DFT results

Within DFT (PBEsol), Mg2Cd3S3Se2 in R3m, #160 is found to have a lowest optical-branch frequency at the BZ center (negative for an imaginary mode) of 29.02 cm-1, a basal-plane (⊥ c) lattice thermal conductivity at T = 300 K of 9.139 W/(m K), an ε_∞ (isotropic average) of 5.660 and a zero-frequency electronic refractive index (directional average) of 2.379.